Computed values

PBE0-D3(BJ)/SMD//B3LYP-D4 with no outer waters predicts that the binding of C$_{2}$H$_{7}$NO to [Co(C$_{2}$H$_{7}$NO)(H$_{2}$O)$_{4}$]³⁺ in water to give [Co(C$_{2}$H$_{7}$NO)$_{2}$(H$_{2}$O)$_{2}$]³⁺ and 2 H$_{2}$O (ligand, in any protonation state: ethanolamine) (remark: the same calculation in ωB97M-V/SMD missed its lab check; the method's mean absolute error on like measurements is 10.0 log units) has a binding constant expressed as log10 K at 25 °C of 15.8.

PBE0-D3(BJ)/SMD//B3LYP-D4 with no outer waters gives the aqueous-phase process [Mn(H$_{2}$O)$_{6}$]³⁺ + C$_{6}$H$_{5}$O$_{7}$³⁻ → [Mn(C$_{6}$H$_{5}$O$_{7}$)(H$_{2}$O)$_{3}$] + 3 H$_{2}$O (ligand, in any protonation state: citrate) (remark: the same calculation in ωB97M-V/SMD missed its lab check; the method's mean absolute error on like measurements is 10.0 log units) a binding constant expressed as log10 K at 25 °C of 46.2.

ωB97M-V/SMD//B3LYP-D4 with 12 explicit outer waters predicts that the stepwise complex formation reaction [InBr(H$_{2}$O)$_{5}$]²⁺ + Br⁻ ⇌ [InBr$_{2}$(H$_{2}$O)$_{4}$]⁺ + H$_{2}$O in aqueous medium (remark: this method missed its lab check; the method's mean absolute error on like measurements is 2.5 log units) has a binding constant expressed as log10 K at 25 °C of 1.4 and a ΔG° of reaction at 25 °C of -8.3 kJ/mol.

PBE0-D3(BJ)/SMD//B3LYP-D4 with 12 explicit outer waters gives the displacement of one H$_{2}$O from [Co(NO$_{3}$)(H$_{2}$O)$_{5}$]²⁺(aq) by NO$_{3}$⁻(aq) to form [Co(NO$_{3}$)$_{2}$(H$_{2}$O)$_{4}$]⁺(aq) (ligand, in any protonation state: nitrate) (remark: the same calculation in ωB97M-V/SMD missed its lab check; the method's mean absolute error on like measurements is 3.3 log units) a binding constant expressed as log10 K at 25 °C of -0.5.

ωB97M-V/C-PCM//B3LYP-D4 with no outer waters gives [Zn(C$_{3}$H$_{4}$N$_{2}$)$_{2}$(H$_{2}$O)$_{4}$]²⁺ + C$_{3}$H$_{4}$N$_{2}$ ⇌ [Zn(C$_{3}$H$_{4}$N$_{2}$)$_{3}$(H$_{2}$O)$_{3}$]²⁺ + H$_{2}$O in water (ligand, in any protonation state: imidazole) (remark: the same calculation in ωB97M-V/SMD missed its lab check) a binding constant expressed as log10 K at 25 °C of 4.0.

LC-ωPBE-D3(BJ)/SMD//B3LYP-D4 with no outer waters predicts that the reaction [Ce(H$_{2}$O)$_{8}$]³⁺ + SO$_{3}$²⁻ ⇌ [Ce(SO$_{3}$)(H$_{2}$O)$_{7}$]⁺ + H$_{2}$O in aqueous solution (ligand, in any protonation state: sulfite) (remark: the same calculation in ωB97M-V/SMD missed its lab check; the method's mean absolute error on like measurements is 10.4 log units) has a binding constant expressed as log10 K at 25 °C of 16.3.

ωB97M-V/SMD//B3LYP-D4 with no outer waters gives the displacement of 2 H$_{2}$O from [Al(C$_{2}$H$_{4}$NO$_{2}$)(H$_{2}$O)$_{4}$]²⁺(aq) by C$_{2}$H$_{4}$NO$_{2}$⁻(aq) to form [Al(C$_{2}$H$_{4}$NO$_{2}$)$_{2}$(H$_{2}$O)$_{2}$]⁺(aq) (ligand, in any protonation state: glycinate) (remark: this method missed its lab check; the method's mean absolute error on like measurements is 9.3 log units) a binding constant expressed as log10 K at 25 °C of 17.4 and a ΔG° of reaction at 25 °C of -99.1 kJ/mol.

PBE0-D3(BJ)/SMD//B3LYP-D4 with no outer waters gives [Au(C$_{2}$H$_{3}$N$_{3}$)(H$_{2}$O)$_{3}$]^3+ + C$_{2}$H$_{3}$N$_{3}$ <=> [Au(C$_{2}$H$_{3}$N$_{3}$)$_{2}$(H$_{2}$O)$_{2}$]^3+ + H$_{2}$O (aqueous) (ligand, in any protonation state: 1,2,4-triazole) (remark: the same calculation in ωB97M-V/SMD missed its lab check; the method's mean absolute error on like measurements is 10.0 log units) a binding constant expressed as log10 K at 25 °C of 14.1.

PBE0-D3(BJ)/SMD//B3LYP-D4 with 12 explicit outer waters gives the aqueous equilibrium [Ce(H2O)8]³⁺ + H2NSO3⁻ ⇌ [Ce(H2NSO3)(H2O)8]²⁺ (ligand, in any protonation state: sulfamate) (remark: the same calculation in ωB97M-V/SMD missed its lab check; the method's mean absolute error on like measurements is 3.3 log units) a binding constant expressed as log10 K at 25 °C of 1.8.

r²SCAN-D4/SMD//B3LYP-D4 with no outer waters gives the aqueous equilibrium [Cd(H$_{2}$O)$_{7}$]²⁺ + C$_{10}$H$_{12}$N$_{2}$O$_{8}$⁴⁻ ⇌ [Cd(C$_{10}$H$_{12}$N$_{2}$O$_{8}$)(H$_{2}$O)]²⁻ + 6 H$_{2}$O (ligand, in any protonation state: ethylenediaminetetraacetate) (remark: the same calculation in ωB97M-V/SMD missed its lab check; the method's mean absolute error on like measurements is 10.1 log units) a binding constant expressed as log10 K at 25 °C of 40.6.

ωB97M-V/SMD//B3LYP-D4 with 12 explicit outer waters gives the stepwise complex formation reaction [FeBr(H$_{2}$O)$_{5}$]²⁺ + Br⁻ ⇌ [FeBr$_{2}$(H$_{2}$O)$_{4}$]⁺ + H$_{2}$O in aqueous medium (remark: this method missed its lab check; the method's mean absolute error on like measurements is 2.5 log units) a binding constant expressed as log10 K at 25 °C of -1.7 and a ΔG° of reaction at 25 °C of 9.8 kJ/mol.

r²SCAN-D4/SMD//B3LYP-D4 with 12 explicit outer waters predicts that the ligand exchange reaction [Rh(H$_{2}$O)$_{6}$]³⁺ + NO$_{3}$⁻ → [Rh(NO$_{3}$)(H$_{2}$O)$_{5}$]²⁺ + H$_{2}$O in water (ligand, in any protonation state: nitrate) (remark: the same calculation in ωB97M-V/SMD missed its lab check; the method's mean absolute error on like measurements is 2.9 log units) has a binding constant expressed as log10 K at 25 °C of 2.8.

ωB97M-V/SMD//B3LYP-D4 with 12 explicit outer waters predicts that the aqueous equilibrium [Ru(SO4)(H2O)5] + SO4²⁻ ⇌ [Ru(SO4)2(H2O)4]²⁻ + H2O (ligand, in any protonation state: sulfate) (remark: this method missed its lab check; the method's mean absolute error on like measurements is 2.5 log units) has a binding constant expressed as log10 K at 25 °C of 3.0 and a ΔG° of reaction at 25 °C of -17.4 kJ/mol.

LC-ωPBE-D3(BJ)/SMD//B3LYP-D4 with no outer waters predicts that inner-sphere complex formation in water ([Co(H$_{2}$O)$_{6}$]³⁺ + Br⁻ ⇌ [CoBr(H$_{2}$O)$_{5}$]²⁺ + H$_{2}$O) (remark: the same calculation in ωB97M-V/SMD missed its lab check; the method's mean absolute error on like measurements is 10.4 log units; a species may have a lower form) has a binding constant expressed as log10 K at 25 °C of 12.8.

ωB97M-V/C-PCM//B3LYP-D4 with no outer waters gives the aqueous complexation reaction [Ce(H$_{2}$O)$_{8}$]³⁺ + C$_{6}$H$_{5}$O$_{3}$⁻ = [Ce(C$_{6}$H$_{5}$O$_{3}$)(H$_{2}$O)$_{6}$]²⁺ + 2 H$_{2}$O (ligand, in any protonation state: maltolate) (remark: the same calculation in ωB97M-V/SMD missed its lab check) a binding constant expressed as log10 K at 25 °C of 24.2.

ωB97M-V/SMD//B3LYP-D4 with 12 explicit outer waters plus a DLPNO-CCSD(T) correction found without them predicts that aqueous ligand substitution ([Au(C$_{2}$H$_{3}$O$_{2}$)(H$_{2}$O)] + C$_{2}$H$_{3}$O$_{2}$⁻ = [Au(C$_{2}$H$_{3}$O$_{2}$)$_{2}$]⁻ + H$_{2}$O) (ligand, in any protonation state: acetate) (remark: the same calculation in ωB97M-V/SMD missed its lab check; the method's mean absolute error on like measurements is 2.3 log units) has a binding constant expressed as log10 K at 25 °C of 2.4.

PBE0-D3(BJ)/SMD//B3LYP-D4 with 12 explicit outer waters predicts that the reaction [Ga(H$_{2}$O)$_{6}$]³⁺ + C$_{7}$H$_{4}$O$_{3}$²⁻ ⇌ [Ga(C$_{7}$H$_{4}$O$_{3}$)(H$_{2}$O)$_{4}$]⁺ + 2 H$_{2}$O in aqueous solution (ligand, in any protonation state: salicylate) (remark: the same calculation in ωB97M-V/SMD missed its lab check; the method's mean absolute error on like measurements is 3.3 log units) has a binding constant expressed as log10 K at 25 °C of 17.7.

r²SCAN-D4/SMD//B3LYP-D4 with no outer waters predicts that [Ce(H$_{2}$O)$_{8}$]^3+ + CH$_{4}$N$_{2}$O <=> [Ce(CH$_{4}$N$_{2}$O)(H$_{2}$O)$_{7}$]^3+ + H$_{2}$O (aqueous) (ligand, in any protonation state: urea) (remark: the same calculation in ωB97M-V/SMD missed its lab check; the method's mean absolute error on like measurements is 10.1 log units; Ce's f orbital was held fixed, which can move it by several kJ/mol) has a binding constant expressed as log10 K at 25 °C of 0.9.

LC-ωPBE-D3(BJ)/SMD//B3LYP-D4 with no outer waters predicts that aqueous ligand substitution ([Au(C$_{3}$H$_{4}$N$_{2}$)(OH)] + C$_{3}$H$_{3}$N$_{2}$⁻ = [Au(C$_{3}$H$_{3}$N$_{2}$)$_{2}$]⁻ + H$_{2}$O) (ligand, in any protonation state: pyrazole) (remark: the same calculation in ωB97M-V/SMD missed its lab check; the method's mean absolute error on like measurements is 10.4 log units) has a binding constant expressed as log10 K at 25 °C of 13.1.

DLPNO-CCSD(T)/CBS//B3LYP-D4 plus ωB97M-V/SMD solvation with no outer waters predicts that the aqueous equilibrium [Sc(H2O)7]³⁺ + Br⁻ ⇌ [ScBr(H2O)5]²⁺ + 2 H2O (remark: the same calculation in ωB97M-V/SMD missed its lab check; the method's mean absolute error on like measurements is 9.5 log units) has a binding constant expressed as log10 K at 25 °C of 7.4.

ωB97M-V/C-PCM//B3LYP-D4 with no outer waters predicts that the aqueous equilibrium [Cr(C2H8NO)(OH)(H2O)4]³⁺ + C2H7NO ⇌ [Cr(C2H7NO)(C2H8NO)(OH)(H2O)2]³⁺ + 2 H2O (ligand, in any protonation state: ethanolamine) (remark: the same calculation in ωB97M-V/SMD missed its lab check) has a binding constant expressed as log10 K at 25 °C of 10.3.

PBE0-D3(BJ)/SMD//B3LYP-D4 with 12 explicit outer waters gives the displacement of 2 H$_{2}$O from [Cu(H$_{2}$O)$_{6}$]²⁺(aq) by C$_{6}$H$_{8}$N$_{3}$O$_{2}$⁻(aq) to form [Cu(C$_{6}$H$_{8}$N$_{3}$O$_{2}$)(H$_{2}$O)$_{4}$]⁺(aq) (ligand, in any protonation state: L-histidinate) (remark: the same calculation in ωB97M-V/SMD missed its lab check; the method's mean absolute error on like measurements is 3.3 log units) a binding constant expressed as log10 K at 25 °C of 16.9.

r²SCAN-D4/SMD//B3LYP-D4 with no outer waters gives [Ru(C$_{3}$H$_{4}$N$_{2}$)(H$_{2}$O)$_{5}$]²⁺ + C$_{3}$H$_{4}$N$_{2}$ ⇌ [Ru(C$_{3}$H$_{4}$N$_{2}$)$_{2}$(H$_{2}$O)$_{4}$]²⁺ + H$_{2}$O in water (ligand, in any protonation state: imidazole) (remark: the same calculation in ωB97M-V/SMD missed its lab check; the method's mean absolute error on like measurements is 10.1 log units) a binding constant expressed as log10 K at 25 °C of 11.6.

ωB97M-V/SMD//B3LYP-D4 with no outer waters predicts that [Sc(SO$_{4}$)(H$_{2}$O)$_{5}$]⁺ + SO$_{4}$²⁻ ⇌ [Sc(SO$_{4}$)$_{2}$(H$_{2}$O)$_{4}$]⁻ + H$_{2}$O (aq) (ligand, in any protonation state: sulfate) (remark: this method missed its lab check; the method's mean absolute error on like measurements is 9.3 log units) has a binding constant expressed as log10 K at 25 °C of 11.5 and a ΔG° of reaction at 25 °C of -65.5 kJ/mol.